Computed values

monoclinic HgSc2Se2Te2 (C2, #5) was studied in HSE06 hybrid DFT, where its calculated lowest direct band-gap energy E_dir equals 2.071 eV.
tetragonal NbTi3 (I4/mmm, #139) was studied in DFT (PBEsol), where its bulk elastic modulus equals 131 GPa.